Computed values

Au3Ge (Pm-3m); r2SCAN+D3(BJ)+SOC; formation enthalpy 0.2 eV/atom
Ta5TiN6 (Imm2); LDA (remark: doubtful: it includes the strain energy of another functional's geometry); formation enthalpy -1.6 eV/atom
Mg5InAl (P4/mmm); SevenNet-0 (machine-learned potential); formation enthalpy 0.0 eV/atom
Mo3WSe12 (P-1); HSE; formation enthalpy -0.2 eV/atom